DFT results

r2SCAN molecular dynamics gives the recoil ejection of HfCl from the surface of hydroxylated monoclinic HfO2(001), with 7.6 bridging OH per nm², then modified (OH replaced by Cl: 1.9 per nm²) (kick along the outward normal to the group HfCl as a whole, which has 5 Hf-O bonds to the surface and whose Hf lies 2.25 Å below the highest atom, 1.06 nm² cell at 0 K) (remark: not checked against measurements) an outward kinetic energy left to the HfClO(OH) once it has escaped (estimated after a recoil of 22.53 eV) of 5.89 eV and an outward kinetic energy left to the HfClO(OH) once it has escaped (estimated after a recoil of 29.08 eV) of 13.64 eV.